According to PBEsol, LaNaOSe (P4/nmm) has a static permittivity of 18.2.
According to PET-OMAD-S (machine-learned potential), Hf1 Ta1 (Fd-3m) (lattice fixed to that of HfW) has a lowest optical phonon at the zone centre (negative if imaginary) of 98.85 cm⁻¹.
At the r2SCAN+D3(BJ) level, In4 S3 Se1 (Cm) shows a volume of 27.3 Å³ per atom.
According to optB88-vdW, Be3 Se4 Zn1 (P-43m) has a lowest optical phonon at the zone centre (negative if imaginary) of 99.99 cm⁻¹.
According to r2SCAN+D3(BJ)-ATM, CsTaOCl4 (C2) (remark: doubtful) has a hole mass (harmonic mean over directions) of 1.863 m_e.
According to PBEsol, CaHg2Cd2S5 (Imm2) has a transverse speed of sound in a polycrystal of 1.269 km/s and an elastic Debye temperature of 145.0 K.
At the r2SCAN level, K2NiF4-type Sr2CrO4 shows a net moment of 0.29 μB per atom.
According to SevenNet-0+D3(BJ) (machine-learned potential), Li2TiF6 (P-31m) has an energy of formation of -3.24 eV per atom.